First-principles data

| formula | case | method | remark | Hf 4f7/2 CLS relative to the substrate component [eV] |
|---|---|---|---|---|
| surface-hydroxylated m-HfO2(-111) (2.3 OH_t and 2.3 OH_br per nm²) | surface Hf atom (bonded to 6 O, and to Cl of the adsorbate; 1.9 Å below the adsorbate-free surface's top heavy atom; one of 2 alike) beside intact adsorbed SnCl4, coverage 0.76 per nm² | HSE06 ΔSCF on r2SCAN+rVV10 geometries | its lab check passed, but had no case like this; a bond of the surface opens; less sure for a transition metal in a compound | 0.02 |